Q: What does r²SCAN give for Lu3Ni2 in C2/m?
A: The net spin moment is 0.05 Bohr magnetons per atom.

Q: What does PBE give for Mg₉S₈F₂ in R-3m, rhombohedral?
A: The net spin moment is 0.00 Bohr magnetons per atom.

Task: estimate the r²SCAN+rVV10 result for Tl₅InTe₄ (thallium indium telluride) in P-1, triclinic.
Answer: net spin moment 0.00 Bohr magnetons per atom

Task: estimate the r²SCAN+rVV10 result for La₂YWN₅ (lanthanum yttrium tungsten nitride) in Fmmm, orthorhombic.
Answer: net spin moment 0.00 Bohr magnetons per atom

Q: What does r²SCAN+rVV10 give for Ni₈GaSi (nickel gallium silicide) in P4/m, tetragonal?
A: The net spin moment is 0.28 Bohr magnetons per atom.

Q: What does r²SCAN give for Li₇TaO₆ (lithium tantalum oxide) in R3, rhombohedral?
A: The net spin moment is 0.00 Bohr magnetons per atom.

Q: What does r²SCAN give for LiMn₂AgAs₂ (lithium manganese silver arsenide) in P4/nmm, tetragonal?
A: The net spin moment is 0.00 Bohr magnetons per atom.

Task: estimate the r²SCAN result for MgMn2Ge in Cmcm.
Answer: net spin moment 0.00 Bohr magnetons per atom